* rhombohedral Mg2 Mn1 O6 Sn1 (space group R3): r2SCAN + spin-orbit coupling magnetocrystalline anisotropy K -0.011 MJ/m³, magnetic anisotropy ΔE -0.0070 meV per magnetic atom
* tetragonal Pt1 V1 Zr2 (space group P4/mmm): r2SCAN + spin-orbit coupling magnetocrystalline anisotropy K -1.18 MJ/m³, magnetic anisotropy ΔE -0.55 meV per magnetic atom
* Zr2Co3CuAl2 (space group P3m1): r2SCAN + spin-orbit coupling magnetocrystalline anisotropy K 0.082 MJ/m³, magnetic anisotropy ΔE 0.020 meV per magnetic atom
* hexagonal Mn3 N2 Zn1 (space group P6₃/mmc): r2SCAN + spin-orbit coupling magnetocrystalline anisotropy K 0.19 MJ/m³, magnetic anisotropy ΔE 0.026 meV per magnetic atom
* hexagonal Fe3 Ru1 Y2 (space group P6₃/mmc): r2SCAN + spin-orbit coupling magnetocrystalline anisotropy K -0.70 MJ/m³, magnetic anisotropy ΔE -0.15 meV per magnetic atom
* orthorhombic Al1 Co9 La2 (space group Cmmm): r2SCAN + spin-orbit coupling magnetocrystalline anisotropy K 0.0054 MJ/m³, magnetic anisotropy ΔE 0.0007 meV per magnetic atom
* V3As2 (space group P4/m): r2SCAN + spin-orbit coupling magnetocrystalline anisotropy K -0.020 MJ/m³, magnetic anisotropy ΔE -0.0032 meV per magnetic atom
* Cr2Rh2N (space group R-3m): r2SCAN + spin-orbit coupling magnetocrystalline anisotropy K 0.22 MJ/m³, magnetic anisotropy ΔE 0.040 meV per magnetic atom
* orthorhombic Mg1 Ni1 Pd14 (space group Amm2): r2SCAN + spin-orbit coupling magnetocrystalline anisotropy K 0.14 MJ/m³, magnetic anisotropy ΔE 0.21 meV per magnetic atom, magnetocrystalline anisotropy field μ₀H_A 1.4 T, magnetic hardness parameter √(K/(μ₀M_s²)) 1.70, theoretical maximum energy product 13 kJ/m³
* Sc4FeAu3 (space group P4/mmm): r2SCAN + spin-orbit coupling magnetocrystalline anisotropy K -0.62 MJ/m³, magnetic anisotropy ΔE -0.58 meV per magnetic atom
* tetragonal Al2 Fe1 Pd9 (space group P4/mmm): r2SCAN + spin-orbit coupling magnetocrystalline anisotropy K -0.070 MJ/m³, magnetic anisotropy ΔE -0.076 meV per magnetic atom
* tetragonal As2 Bi2 Mn1 Pd7 (space group I4/mmm): r2SCAN + spin-orbit coupling magnetocrystalline anisotropy K -0.11 MJ/m³, magnetic anisotropy ΔE -0.16 meV per magnetic atom
* tetragonal Al2 Fe1 Ni1 Pt2 Ti2 (space group P4̄m2): r2SCAN + spin-orbit coupling magnetocrystalline anisotropy K -0.14 MJ/m³, magnetic anisotropy ΔE -0.097 meV per magnetic atom
* MnFe3Rh4 (space group P4/mmm): r2SCAN + spin-orbit coupling magnetocrystalline anisotropy K 0.16 MJ/m³, magnetic anisotropy ΔE 0.027 meV per magnetic atom, magnetocrystalline anisotropy field μ₀H_A 0.20 T, magnetic hardness parameter √(K/(μ₀M_s²)) 0.23, theoretical maximum energy product 281 kJ/m³
* tetragonal Al2 Co3 Zr1 (space group P4/mmm): r2SCAN + spin-orbit coupling magnetocrystalline anisotropy K 0.30 MJ/m³, magnetic anisotropy ΔE 0.050 meV per magnetic atom
* tetragonal Cr4 Mo5 (space group I4/mmm): r2SCAN + spin-orbit coupling magnetocrystalline anisotropy K -0.16 MJ/m³, magnetic anisotropy ΔE -0.032 meV per magnetic atom
* tetragonal Fe3 Mn1 (space group P4/mmm): r2SCAN + spin-orbit coupling magnetocrystalline anisotropy K -1.93 MJ/m³, magnetic anisotropy ΔE -0.15 meV per magnetic atom
* tetragonal Mn1 Rh2 Ta1 (space group I4/mmm): r2SCAN + spin-orbit coupling magnetocrystalline anisotropy K -0.075 MJ/m³, magnetic anisotropy ΔE -0.028 meV per magnetic atom
* hexagonal Co2 In3 Sc3 (space group P6̄2m): r2SCAN + spin-orbit coupling magnetocrystalline anisotropy K 0.34 MJ/m³, magnetic anisotropy ΔE 0.17 meV per magnetic atom
* CoAs (space group Pnma): r2SCAN + spin-orbit coupling magnetocrystalline anisotropy K 0.031 MJ/m³, magnetic anisotropy ΔE 0.0051 meV per magnetic atom
* monoclinic Cr1 Pd2 Te6 (space group C2/m): r2SCAN + spin-orbit coupling magnetocrystalline anisotropy K 0.50 MJ/m³, magnetic anisotropy ΔE 0.75 meV per magnetic atom
* cubic Mn1 Se8 Ti4 (space group F4̄3m): r2SCAN + spin-orbit coupling magnetocrystalline anisotropy K 0.014 MJ/m³, magnetic anisotropy ΔE 0.0051 meV per magnetic atom
* tetragonal Cu2 In1 Ni1 S4 (space group I4̄2m): r2SCAN + spin-orbit coupling magnetocrystalline anisotropy K -0.037 MJ/m³, magnetic anisotropy ΔE -0.035 meV per magnetic atom
* orthorhombic Au8 In2 Mn1 (space group Immm): r2SCAN + spin-orbit coupling magnetocrystalline anisotropy K 0.24 MJ/m³, magnetic anisotropy ΔE 0.31 meV per magnetic atom, magnetocrystalline anisotropy field μ₀H_A 2.4 T, magnetic hardness parameter √(K/(μ₀M_s²)) 2.17, theoretical maximum energy product 13 kJ/m³
* hexagonal Co1 Fe3 Sc2 (space group P6₃/mmc): r2SCAN + spin-orbit coupling magnetocrystalline anisotropy K -0.14 MJ/m³, magnetic anisotropy ΔE -0.019 meV per magnetic atom
* Ti5FeNi4 (space group P4/mmm): r2SCAN + spin-orbit coupling magnetocrystalline anisotropy K -0.052 MJ/m³, magnetic anisotropy ΔE -0.014 meV per magnetic atom
* tetragonal Ni2 Pd1 Pt3 (space group P4/mmm): r2SCAN + spin-orbit coupling magnetocrystalline anisotropy K 0.45 MJ/m³, magnetic anisotropy ΔE 0.11 meV per magnetic atom
* monoclinic Ba1 Cs1 F12 Fe3 (space group C2/c): r2SCAN + spin-orbit coupling magnetocrystalline anisotropy K 0.015 MJ/m³, magnetic anisotropy ΔE 0.0086 meV per magnetic atom
* cubic Co4 Sn4 Sr3 (space group I4̄3m): r2SCAN + spin-orbit coupling magnetocrystalline anisotropy K -0.20 MJ/m³, magnetic anisotropy ΔE -0.080 meV per magnetic atom
* Pt2CoAl (space group I4/mmm): r2SCAN + spin-orbit coupling magnetocrystalline anisotropy K -2.82 MJ/m³, magnetic anisotropy ΔE -0.97 meV per magnetic atom
* tetragonal Co1 Ir1 Mn4 Si2 (space group P4̄m2): r2SCAN + spin-orbit coupling magnetocrystalline anisotropy K -2.35 MJ/m³, magnetic anisotropy ΔE -0.35 meV per magnetic atom
* rhombohedral B2 Ca3 Co7 (space group R3̄m): r2SCAN + spin-orbit coupling magnetocrystalline anisotropy K 0.098 MJ/m³, magnetic anisotropy ΔE 0.014 meV per magnetic atom